With RPBE, we obtain for O diffusion along the Σ9 (221)[1-10] symmetric tilt grain boundary in bcc Mo (remark: the same calculation in r2SCAN missed its lab check; the path in the bulk is nearly flat, and its top is unsure) an activation energy difference relative to bulk diffusion, along the easiest direction of 1.22 eV and a difference between grain-boundary and bulk activation energies plus segregation energy (lowest-barrier direction) of -1.38 eV.